Calculated properties

formula, system, theory, remark, result
"O-covered Mo(110) (0.50 ML, threefold sites, 2×1)", "O atom (bonded to C, and to 2 Mo of the surface) of intact adsorbed tricarbonyl(1,3-cyclohexadiene)ruthenium, adsorbed at an areal density of 0.89/nm²", RPBE ΔSCF on r²SCAN+rVV10 geometries, "its lab check passed, but had no case like this; at best metastable, as a reacted form is lower", "O 1s core-level binding energy (CLBE, Fermi-level reference, aligned to one measured peak) 531.44 eV"
hydroxyl-terminated α-Al2O3(0001) at a bridging OH coverage of 15.3 nm⁻², "O atom (in a molecule with no bond to the surface; bonded to C; accepting 2 H bonds from O) of intact adsorbed HCOOH, adsorbed at an areal density of 0.73/nm²", PBEsol ΔSCF on r²SCAN+rVV10 geometries, -, oxygen 1s ionisation energy referred to the adsorbate-free surface's vacuum level after calibration against a single measured line 536.98 eV; O 1s CLS relative to the substrate component 2.64 eV